First-principles data

crystal  space group  case  theory  remark  E_f [eV]
Rb2SrCaAs2  P-4m2, No. 115  neutral V_{Ca}, 24-atom supercell, elemental reference states  DFT (PBEsol)  -  3.7
CdZn2STe2  C222  neutral Zn vacancy, 24-atom cell, from the pure elements  HSE06 hybrid DFT  doubtful: it includes the strain energy of another functional's geometry  2.5